When Na2BaP2O7 (R32) is calculated with r²SCAN + SOC, the valence spin splitting is 3 meV and the conduction spin splitting is 0.00 meV.
We ran r²SCAN + SOC on RbNaScCl5 (#15) and found that its valence spin splitting is 0.00 meV, its valence spin splitting coefficient α is 0.00 eV Å, its conduction spin splitting is 0.00 meV and its conduction spin splitting coefficient α is 0.00 eV Å.